DFT results

Within DFT (PBEsol), CrC (chromium monocarbide) in Cmcm (cell parameters taken from CrB) is found to have a mean distance to the nearest neighbour of 1.922 Å and a mean distance from the C site to its 2 nearest neighbours of 1.986 Å.
Zr2Ti2Ru3N7 in R3m (-1.5% biaxial strain in the (0001) plane, other dimensions held) was studied in r2SCAN meta-GGA, where its mean distance to the nearest neighbour equals 2.106 Å, its shortest distance from Ti to its first shell of neighbours equals 2.018 Å and its longest distance from Ti to its first shell of neighbours equals 2.252 Å.
Mn2Cu9Sb in P4/mmm (cell parameters taken from Mn2Ni9Sb) was studied in DFT (PBEsol), where its mean distance to the nearest neighbour equals 2.476 Å and its mean distance from the Cu site to its 12 nearest neighbours equals 2.523 Å.
Within r2SCAN meta-GGA, orthorhombic barium disilicide (under biaxial strain of +1.5% in the (010) plane, other dimensions fixed) is found to have a mean distance to the nearest neighbour of 2.744 Å, a shortest distance from Si to its first shell of neighbours of 2.392 Å and a longest distance from Si to its first shell of neighbours of 2.415 Å.